Simulation summary

tetragonal ThCoB4 [P4/mmm], element: Co, temperature: 1600, vacancies: 2
functional: PET-MAD, by classical dynamics
remark: an upper limit
log₁₀ Dtr of Co (or upper bound) at 1600 K for a vacancy fraction of 2% on its sublattice (universal-potential MD): -7.57 cm²/s